At the GGA-PBE level, a sheet of CdZnCl4 (remark: without LO-TO splitting) shows a top zone-centre optical mode of 246 cm-1.

According to GGA-PBEsol, titanium nitride (TiN) (-3.6% uniaxial strain along [111]) (remark: without LO-TO splitting) has a top zone-centre optical mode of 558 cm-1.